Simulation summary

NbC (Fm-3m), interstitial O, most stable site, O takes a site of C and pushes that atom out, O next to 6 Nb and 1 C, host C displaced off the lattice sites by DFT (r2SCAN) => lowest of the three local vibrational mode energies of O (host atoms fixed) 36 meV, O vibrational energy ħω (middle of three modes, frozen host lattice) 37 meV, highest of the three localised-mode energies of oxygen (frozen host) 47 meV
rhenium (P63/mmc), bound vacancy–oxygen pair, O next to 3 Re by DFT (r2SCAN) => lowest of the three local vibrational mode energies of O (host atoms fixed) 57 meV, O vibrational energy ħω (middle of three modes, frozen host lattice) 57 meV, highest of the three localised-mode energies of oxygen (frozen host) 65 meV
Ti2CN (I41/amd), O(i), most stable site, O takes a site of N and pushes that atom out, O next to 6 Ti and 1 C, one N atom moved from its own site to a site of C, host C displaced off the lattice sites by DFT (r2SCAN) => lowest of the three local vibrational mode energies of O (host atoms fixed) 44 meV, O vibrational energy ħω (middle of three modes, frozen host lattice) 47 meV, highest of the three localised-mode energies of oxygen (frozen host) 57 meV